Calculated properties

compound, functional, remark, "log10 of the reverse rate constant in s⁻¹ at 300 °C, per site at unit coverages"
the reaction BHOH* → BOH* + H* on Ru(0001), harmonic transition-state theory on rev-vdW-DF2, this method missed its lab check on barriers, 10.9